Computed values

Calculations on a free-standing (100) slab of antipolar orthorhombic (Pbca) Hf$_{0.5}$Zr$_{0.5}$O$_{2}$ with 6 cation layers (indexed on a 10.0 × 5.2 × 5.1 Å cell, Hf and Zr in alternate planes, with 2 × (O replaced by 2 F) on each face per 27 Å² cell) with r2SCAN+rVV10 (remark: not checked against measurements) yield a ⟨d$_{M}$–F⟩ for surface μ_2-F of 2.13 Å, a mean QTAIM charge of surface F with 2 nearest-neighbour cations of -0.74 e, a ⟨d$_{M}$–O⟩ for surface μ_4-O of 2.20 Å and a mean QTAIM charge of surface O with 4 nearest-neighbour cations of -1.33 e.
With r2SCAN+rVV10, we obtain for a free-standing (001) film of 4 cation layers cut from tetragonal (P42/nmc) ZrO2 (indexed on a 3.6 × 3.6 × 5.2 Å cell, with 2 × (O replaced by 2 F) on each face per 26 Å² cell) (remark: not checked against measurements; the film left that phase as it relaxed, and what it became depends on the search) a ⟨d$_{M}$–F⟩ for surface μ_2-F of 2.11 Å, a mean QTAIM charge of surface F with 2 nearest-neighbour cations of -0.74 e, a ⟨d$_{M}$–O⟩ for surface μ_3-O of 2.10 Å and a mean QTAIM charge of surface O with 3 nearest-neighbour cations of -1.32 e.